Calculated properties

MACE-MPA-0 (machine-learned potential) gives trigonal yttrium aluminum nitride YAlN2 in P3m1 an elastic constant C44 of 99.31 GPa, a Poisson's ratio (Hill average) of 0.298, a longitudinal speed of sound in a polycrystal of 7.517 km/s, a transverse speed of sound in a polycrystal of 4.029 km/s and an elastic Debye temperature of 592.0 K.
PET-OMat-S (machine-learned potential) gives trigonal Al3PSb2 in P3m1 an elastic constant C44 of 25.46 GPa.
MACE-MPA-0 (machine-learned potential) predicts that WGeSi in P4mm has an elastic constant C44 of 148.5 GPa, a Poisson's ratio (Hill average) of 0.218, a longitudinal speed of sound in a polycrystal of 6.275 km/s, a transverse speed of sound in a polycrystal of 3.770 km/s and an elastic Debye temperature of 510.6 K.
PET-OMat-S (machine-learned potential) predicts that trigonal gallium aluminum arsenide GaAl2As3 in P-3m1 has an elastic constant C44 of 38.26 GPa, a Poisson's ratio (Hill average) of 0.322, a longitudinal speed of sound in a polycrystal of 4.731 km/s, a transverse speed of sound in a polycrystal of 2.423 km/s and an elastic Debye temperature of 302.8 K.